compound & case & method & average effective coordination number of O & average bond distance of O to its bonded neighbors [Å] \\
\hline
polar orthorhombic (Pca21) HfO$_2$ with In on 12.5% of the cation sites and Ta on 12.5% of the cation sites & zero stress, one Hf$_{24}$In$_4$Ta$_4$O$_{64}$ special quasirandom structure (SQS) & r2SCAN+rVV10 & 3.3 & 2.120 \\
antimony-doped Hf$_{0.5}$Zr$_{0.5}$O$_2$, antipolar orthorhombic phase (Pbca), 6.25% of cation sites doped, 1.56% of oxygen sites vacant as compensation & zero stress, one Hf$_{15}$Zr$_{15}$Sb$_2$O$_{63}$ special quasirandom structure (SQS) & r2SCAN+rVV10 & 3.4 & 2.141 \\